At the PBEsol on r²SCAN geometries level, palladium diffusing by the vacancy mechanism in TiC (titanium carbide) [Fm-3m] (substitutional on the C site, paired with V_C) (remark: not checked against measurements) shows a binding energy of the solute–vacancy pair (positive values mean binding) of 0.16 eV.
According to DFT (r2SCAN), Sc solute at the Σ13 (431)/[-111] symmetrical tilt grain boundary of bcc Mo (solute swapped for a Mo atom 2.3 Å from the plane of the boundary, one per 1.01 nm² of boundary area) (remark: this method missed its lab check) has a dopant or impurity segregation energy, bulk Mo substitutional site as zero (negative if trapped) of 0.11 eV.
According to B3LYP-D4/C-PCM, the aqueous cleavage of the Si-C bond of Si(OH)2-CH2 in the ring Si(OH)2CH2(SiH2CH2)2 (a cluster model of SiC or SiCO) by HF2⁻ (3 extra explicit H2O, [etchant] = 1 M, associative pathway) (remark: this method missed its lab check) has a ΔG at 25 °C from the lower to the upper of the two points defining the ωB97M-V barrier of 172.2 kJ/mol.
According to transition-state theory with Eckart tunneling on r²SCAN-D4//ωB97X-D3(BJ), the gas-phase protolysis Ru(Me-amd)2(CO)2 + H2O2 → Ru(Me-amd)(OOH)(CO)2 + HMe-amd (HMe-amd: N,N'-dimethylacetamidine, Me-amd: N,N'-dimethylacetamidinate) (remark: the same calculation in ωB97M-V missed its lab check on rates) has a log10 k_HPL at 100 °C (k in cm³/molecule/s) of -17.6, a log10 k_HPL at 200 °C (k in cm³/molecule/s) of -17.0, a log10 k_HPL at 300 °C (k in cm³/molecule/s) of -16.6 and a log10 k_HPL at 400 °C (k in cm³/molecule/s) of -16.3.
According to hybrid DFT (HSE06), the lanthanum–hydrogen complex (La_Zr–H_i) in ordered Hf0.5Zr0.5O2 [Pc] (polar orthorhombic phase, Hf and Zr in alternate (001) planes, charge -1, spin 1/2, about C1 symmetry, nucleus: O with 2 Zr at 2.02 to 2.24 Å, 1 Hf at 2.09 Å and 1 H at 2.12 Å, 2.24 Å from the atom with the most spin) (remark: this charge is never the stable one) has an isotropic ¹⁷O hyperfine constant A_iso of -6.83 MHz, an anisotropic part b of the ¹⁷O hyperfine interaction (A∥ = a_iso + 2b) of -2.70 MHz, an e²qQ/h for ¹⁷O of 1.94 MHz, an electric field gradient asymmetry parameter of 0.46, a Voronoi spin population of the atom of 0.049 electrons and a spin-up minus spin-down s occupation in the atom's PAW sphere of 0.001 electrons.
According to transition-state theory with Eckart tunneling on r²SCAN-D4//ωB97X-D3(BJ), the gas-phase ligand exchange Nb((CH3)3CN)(N(CH3)2)3 + BCl3 → Nb((CH3)3CN)(N(CH3)2)2Cl + BCl2N(CH3)2 (remark: not checked against measurements; in ωB97M-V at 300 °C it's limited by collisions, so only an upper bound; overstated, as the saddle lies below the reactants) has a log10 k_HPL at 100 °C (k in cm³/molecule/s) of -9.6, a log10 k_HPL at 200 °C (k in cm³/molecule/s) of -9.6, a log10 k_HPL at 300 °C (k in cm³/molecule/s) of -9.5 and a log10 k_HPL at 400 °C (k in cm³/molecule/s) of -9.5.
According to DFT-PBEsol, the band of the symmetric Ge-H stretch of GeH3 bonded to Ge (one mode per cell) at the reacting site after the step Ge2H6(g) → Ge2H5* + H* (at the two atoms of one dimer (bare Si and bare Ge)) on otherwise H-terminated Si(001)-2×1 (computational cell 2.4 nm² in area) (remark: the product may have lower forms) has a harm. freq. of 2046 cm⁻¹.
At the r²SCAN with a full core hole level, an O atom (neighbours In at 2.01 Å (which has 4 O), Zn at 2.01 Å (4 O), Zn at 2.12 Å (4 O), Zn at 2.27 Å (4 O); 2.29 Å from the defect) at an O vacancy (charge 0; the missing O was bonded to 1 In and 3 Zn; nearest metals Zn at 1.7 Å, Zn at 1.9 Å, Zn at 2.0 Å, In at 2.6 Å and Zn at 3.1 Å) in amorphous oxide of In and Zn in the atomic ratio 1:5 (spectrum broadened by 1 eV, photon energies calibrated using the experimental ZnO peak) (remark: not checked against measurements; a learned potential made the glass; it may ionize in a larger cell) shows an O K-edge σ_abs at peak 1 of 4 of 0.51 Mb, an oxygen K-edge photoabsorption cross section at peak 2 of 4 of 0.90 Mb, an O K-edge XANES peak cross-section (peak 3 of 4) of 0.68 Mb and an O K-edge absorption cross section at the 4th of 4 peaks of 0.67 Mb.